Calculated properties

[r²SCAN+rVV10] Zr2S5 (space group Cmcm, orthorhombic): volume per atom = 24 A^3/atom
[r2SCAN meta-GGA] AlNiTcCrV2B4 (space group Pmm2, orthorhombic), (111) slab: surface energy per unit area = 2.6 J/m²
[r2SCAN meta-GGA] Ba2NiPdO4 (space group P21/m): magnetization M = 0.0 μB/atom
[HSE06 hybrid DFT] LaO2 (space group C2/m): computed band gap = 1.0 eV
[r2SCAN meta-GGA] Zr4V2CH (space group Fd-3m, cubic), no spin: volume per atom = 15 A^3/atom
[r2SCAN meta-GGA] Cu4Mn3Si (space group R-3m, rhombohedral): volume per atom = 13 A^3/atom
[derived from the RPA on a second structure type (on r²SCAN's orbitals)] B4 MgSe, type: rock salt: unsigned energy difference vs. the rock salt polymorph (RPA) = 7 meV per atom
[r²SCAN+U] CrMnO3 (space group P-1, triclinic) (remark: the magnetic order is undecided): magnetization M = 0.0 μB/atom